Calculated properties

trigonal In5YN6 (P3m1, #156) by r2SCAN → calculated VBM–CBM gap 0.18 eV
trigonal Nb3TeBr4Cl3 (P3m1, #156) by DD-r2SCANH with spin-orbit coupling → calculated VBM–CBM gap 1.96 eV
cubic ordered Cd0.875Zn0.125Te (F-43m, #216) by HSE06 → calculated VBM–CBM gap 1.61 eV
monoclinic Ba16GeO17 (P21/m, #11) by HSE06 → calculated VBM–CBM gap 1.63 eV
rhombohedral Ti3MgLa2Ba2O12 (R-3, #148) by r2SCAN → calculated VBM–CBM gap 2.93 eV
hexagonal Li2Te (P63/mmc, #194) by HSE06 → calculated VBM–CBM gap 2.79 eV
hexagonal DyHS (P-6m2, #187) by r2SCAN+rVV10 (remark: 4f levels left out) → calculated VBM–CBM gap 2.08 eV
orthorhombic Re2TlKO8 (Pmn21, #31) by HSE06 → calculated VBM–CBM gap 4.98 eV